compound & space group & method & result \\
\hline
tetragonal Ba$_{2}$Pt$_{4}$Zn$_{3}$Sn & P-4m2, tetragonal & r²SCAN & L* (CIELAB colour) 81; a* (CIELAB colour) 0.00; b* 14; chroma in the CIE L*a*b* colour space 14 \\
orthorhombic Tl$_{2}$AgNbS$_{4}$ & Fddd, orthorhombic & r²SCAN+SOC & magnitude of the valence-band spin splitting 0.00 meV; α (VB spin splitting) 0.00 eV Å; spin splitting Δ$_{CB}$ 0.00 meV; linear spin-splitting coefficient of the conduction band 0.00 eV Å \\
CrSbSe & P213 & r²SCAN & bulk modulus B$_{0}$ 75 GPa \\
Cu3Ir4O12 & Im-3 & r²SCAN & logarithmic derivative of the magnetic moment with respect to volume 7.35; hydrostatic bulk modulus 231 GPa \\
tetragonal CrMnCo$_{2}$ & I4/mmm, tetragonal & r²SCAN & mean Bader effective charge Q$_{B}$ of Cr 0.50 e; mean Bader effective charge Q$_{B}$ of Mn 0.25 e; mean Bader effective charge Q$_{B}$ of Co -0.37 e \\
orthorhombic ZnSb & Imm2, orthorhombic & r²SCAN+rVV10 & optical absorption per unit volume of a small spherical particle in water between 400 and 700 nm 13 μm²/μm³; optical absorption per unit volume of a small spherical particle in water between 700 and 1350 nm 3.6 μm²/μm³ \\
monoclinic Y$_{4}$SiAs$_{2}$S & P2/m, monoclinic & r²SCAN & imaginary part of the dielectric constant due to interband transitions at 3 eV 8.5; imaginary part of the dielectric constant due to interband transitions at 5 eV 8.5 \\
monoclinic AgSnSb$_{2}$Te$_{4}$ & P2/m, monoclinic & r²SCAN+rVV10 & L* (CIELAB colour) 89; a* (CIELAB colour) 0.00; b* -2; chroma in the CIE L*a*b* colour space 2 \\